Simulation summary

## gas-phase ion-pair formation e⁻ + SnH3(vinyl) → SnH3⁻ + C2H3⁺ + e⁻
CCSD(T)//ωB97X-D3(BJ) results
remark: not checked against measurements
thermodynamic threshold (T = 0 K): 9.98 eV

## gas-phase dissociative electron attachment e⁻ + BCl2(StBu) → BCl(StBu) + Cl⁻
r²SCAN-D4//ωB97X-D3(BJ) results
remark: not checked against measurements
thermodynamic threshold (T = 0 K): 1.20 eV

## gas-phase dissociative ionization e⁻ + CrO2HEt → CrO2Et + H⁺ + 2 e⁻
r²SCAN-D4//ωB97X-D3(BJ) results
remark: not checked against measurements; the double hybrid and the other functionals disagree
thermodynamic threshold (T = 0 K): 15.94 eV

## gas-phase dissociative ionization e⁻ + BMeBr2 → BMeBr + Br⁺ + 2 e⁻
CCSD(T)//ωB97X-D3(BJ) results
remark: not checked against measurements
thermodynamic threshold (T = 0 K): 16.03 eV

## dissociative electron attachment to gas-phase Al(CF3) giving CF3⁻ and Al
PBE0-D3(BJ)//ωB97X-D3(BJ) results
remark: not checked against measurements
thermodynamic threshold (T = 0 K): 1.35 eV

## gas-phase dissociative electron attachment e⁻ + GaMe2(OH) → GaMe(OH)⁻ + CH3
PBE0-D3(BJ)//ωB97X-D3(BJ) results
remark: not checked against measurements
thermodynamic threshold (T = 0 K): 1.83 eV

## gas-phase dissociative electron attachment e⁻ + TeH(SiMe3) → Te(SiMe3) + H⁻
B2GP-PLYP-D3(BJ)//ωB97X-D3(BJ) results
remark: not checked against measurements
thermodynamic threshold (T = 0 K): 2.14 eV

## gas-phase ion-pair formation e⁻ + YCl2(OMe) → YCl(OMe)⁺ + Cl⁻ + e⁻
r²SCAN-D4//ωB97X-D3(BJ) results
remark: not checked against measurements
thermodynamic threshold (T = 0 K): 7.65 eV